NaPtF6 [P312] by r2SCAN => magnetic moment 0.00 μB per atom